Computed values

[r2SCAN meta-GGA] Th3SbN3 in P42/mnm, no. 136, elements: metals: lowest antisite pair formation energy = 6.46 eV
[r²SCAN+rVV10] Li3Ti5Ir3Pt2Sn5 in I-4m2, no. 119: volume per atom = 17 Å^3/atom
[r2SCAN meta-GGA] X2 phase YSO, H interstitial defect: H–host binding energy for a single guest atom = -2.33 eV, ΔV on adding one H atom = 3.0 Å^3, M_tot(host cell + one H atom) − M_tot(host cell) = 1 Bohr magnetons
[r²SCAN+rVV10] SrGa2Te4 in Cccm, no. 66: ρ = 5.33 g/cc, formation energy ΔE_cp relative to the most competing phases = -20 meV per atom, cohesive energy = 3.45 eV per atom
[r2SCAN meta-GGA] CuAg3Au3Ga2 in P-62m: volume per atom = 16 Å^3/atom
[r2SCAN meta-GGA] LaLu(BO3)2(10-1) surface in P21/m, no. 11: surface energy σ = 0.8 J m-2
[r2SCAN meta-GGA] Ca2Sb(101) surface in I4/mmm, no. 139: surface energy σ = 0.7 J m-2
[HISS] silicon ditelluride in R3, no. 146: computed bandgap energy E_g from HISS = 2.22 eV, computed difference between the lowest direct and fundamental band gaps (E_dir − E_g) in HISS = 0.21 eV
[r2SCAN meta-GGA] MgThO3 in Pnma: formation energy from the elements = -3.6 eV per atom
[the study of adsorption in HSE06+D4 (starting from r²SCAN+rVV10's structures)] PdSiSe3(20-1) surface in C2/m, no. 12: adsorption energy E_ads of CO calculated using HSE06 with the D4 dispersion correction = -0.15 eV
[r2SCAN meta-GGA] half-Heusler yttrium platinum antimonide: formation energy from the elements = -1.4 eV per atom
[r2SCAN meta-GGA] K2C2O4·H2O in C2/c, (100) surface: surface energy σ = 0.2 J m-2
[DFT (PBEsol)] MoOsB2(121) surface in Imm2, no. 44: surface energy σ = 3.0 J m-2
[DFT (PBEsol)] La3Y2Al3O12 in Ia-3d, no. 230: magnetic moment per atom = 0.0 μB/atom
[r²SCAN+rVV10] Mg4Se3S in P-43m, neutral Mg vacancy, Mg-rich: defect formation energy = 6.0 eV
[the study of a defect (r²SCAN+rVV10, against HSE06's band edges)] delafossite AgAlO2 in R-3m, Sc on Al's site: E_f(defect) at E_F = (E_V + E_C)/2 for the most favorable chemical potentials = 0.89 eV
[r2SCAN meta-GGA] Ba2Pt3Ag6Cd8(02-21) surface in R-3m, no. 166: surface energy σ = 0.8 J m-2
[r2SCAN meta-GGA] Zr12CdTlC6Te4 in P3, no. 143: formation energy from the elements = -0.9 eV per atom
[DFT (PBEsol)] K3LaIrO6 in R-3c, no. 167: largest site-resolved magnetic moment = 0.99 Bohr magnetons, saturation magnetic polarisation J_s = 0.00 T, energy gain of the FM state over the most stable alternative spin configuration = -40 meV per magnetic atom
[r2SCAN meta-GGA] CaYHf2N4(01-18) surface in R-3m, no. 166: work function = 1.8 eV
[vdW-DF3-opt2] 3R-tungsten disulphide in R3m, no. 160: formation energy from the elements = -0.9 eV per atom [observed: WS2 (hexagonal, P63/mmc): formation enthalpy = -0.8962 eV/atom (298 K)]
[r2SCAN meta-GGA] MgGaAl2 in P4/mmm, no. 123: formation energy from the elements = 0.0 eV per atom
[r²SCAN+rVV10] YBi3S6 in R-3m: computed direct gap E_g^dir = 1.62 eV
[r²SCAN+rVV10] La6WO12 in R-3, no. 148: energy of the next band above the CBM at the same k-point, relative to the CBM = 0.21 eV, minimum splitting between the top two valence bands near the VBM = 0.00 eV, m_h* along the lightest direction = 4.38 m0, hole effective mass in the heaviest direction = 10.77 m0, splitting between the spin-up and spin-down valence band maxima = 0.00 eV, splitting between the top two valence bands at the VBM = 0.12 eV
[r2SCAN meta-GGA] ZrTaVIr3Sn2Bi(010) surface in Cm, no. 8: surface energy σ = 1.9 J m-2
[r²SCAN+rVV10] LiLaGeS3 in Pnma, no. 62: volume per atom = 21 Å^3/atom
[r2SCAN meta-GGA] TaMnSb in I4/mmm, no. 139: volume per atom = 19 Å^3/atom
[HSE06 hybrid DFT] TiVO3 in R3c, no. 161: magnetic moment per atom = 0.0 μB/atom
[r²SCAN+D4] SbSe in R-3m: computed VBM–CBM gap = 0.0 eV
[r2SCAN meta-GGA] Sc3Hf6Co8 in P4/m, no. 83, neutral missing Sc atom: net moment change per monovacancy (ΔM_vac) = -1.76 Bohr magnetons
[r2SCAN meta-GGA] TaWC2 in P63/mmc, no. 194: ρ = 14.69 g/cc, formation energy ΔE_cp relative to the most competing phases = 228 meV per atom, cohesive energy = 7.99 eV per atom, N(E_F) = 0.32 per eV per atom
[r2SCAN meta-GGA] Cu3Zn2TaO6 in C2/m, no. 12: B_0 = 143 GPa